[GGA-PBEsol] C1 Ta2, thin film exposing the (10-10) face, about 11 Å thick, with Mo for the outermost Ta: computed band-gap energy = 0.00 eV
[HSE06@PBE] 2H-SiC [P6_3mc], (10-10)-oriented surface, 13.3 Å film, hydrogen-capped: computed band-gap energy = 3.58 eV; vs measured: bulk SiC (2H, P63mc): band gap = 3.2 eV
[DFT-LDA] Pt2 S1 Se3 [Cm], isolated sheet, 2 layers: computed band-gap energy = 0.49 eV
[WC] BaAl2Si2 [Pnma], (010) surface, 8.5 Å film: computed band-gap energy = 0.42 eV
[PBE0@PBE] As1 Br1 W1 [P6_3mc]: computed band-gap energy = 1.84 eV
[r2SCAN+D3(BJ)] ZrTiP2Cl2 [Pm]: computed band-gap energy = 1.67 eV
[GGA-PBEsol] Pb1 S1 Se1 Sn1 [R3m], (11-20)-oriented surface, 8.4 Å film: computed band-gap energy = 0.88 eV
[HSE06@PBE] Mo1 Te4 W1 [Cm], isolated sheet, 2 layers: computed band-gap energy = 1.40 eV
[revPBE] H1 Tl1, isolated sheet: computed band-gap energy = 0.29 eV
[PBE+D3(BJ)] AlGaTeSe [P3m1]: computed band-gap energy = 0.69 eV
[B3LYP] Al3 As1 In3 P3 Sb2 [P31m], (10-10)-oriented surface, 6.3 Å film: computed band-gap energy = 1.59 eV
[HSE06@PBE] cubic diamond (C), (1 1 0)-oriented surface, 7.5 Å film, hydrogen-capped: computed band-gap energy = 2.95 eV; vs measured: bulk C (diamond, Fd-3m): band gap = 5.4 eV (298 K)